{"formula": "hydroxylated m-ZrO2(-111) at a bridging OH coverage of 4.5 nm⁻²", "case": "surface Zr atom (bonded to 6 O, and to F of the adsorbate; 1.6 Å below the adsorbate-free surface's top heavy atom) beside reacted CF3COOH (split into C2F3O2 (on Zr) and H (on O)), surface coverage 0.75 nm⁻²", "xc": "r²SCAN ΔSCF on r²SCAN+rVV10 geometries", "remark": "its lab check passed, but had no case like this; its calibration, in a metal, may not carry over; other products may be lower; less sure for a transition metal in a compound", "Zr 3d5/2 XPS binding energy referred to the vacuum level of the surface before adsorption and calibrated to a single measured peak [eV]": 185.85}